Computed values

Compound, Space group, Case, Method, Result
orthorhombic CuSe₃I, Pmna, -, r2SCAN+rVV10, formation enthalpy -0.11 eV/atom
rhombohedral CoAl₃O₆, R3̄, -, r2SCAN+U, V/N 8.5 Å^3/atom
"550 °C-annealed GaAs with a GaP content of 50% and beryllium doping of 10^18.55 cm⁻³ (growth conditions: 800 °C, anion share 0.57, 10^−1 bar hydrogen)", -, -, HSE (33% exact exchange) defect energies in mass action, log₁₀ of the free-hole density nh in cm⁻³ 18.55; log10(compensating charge concentration [cm^-3]) 14.1
tetragonal Y₂MgNi₂(100) slab, P4/mbm, spin polarisation off, r2SCAN, vacuum work function 3.45 eV
rhombohedral Sr₂CuO₂Cl(101̄4) slab, R3̄m, -, r2SCAN+rVV10, surface formation energy 0.67 J/m²
tetradymite-type Bi₂TeSe₂, -, -, HSE06+D3, net magnetization 0.00 μB/atom
Pt5Si, I4/mcm, -, r2SCAN, calculated band-gap energy 0.00 eV
tetragonal LaTaN₂(001) slab, P4/nmm, -, PBE, surface formation energy 1.26 J/m²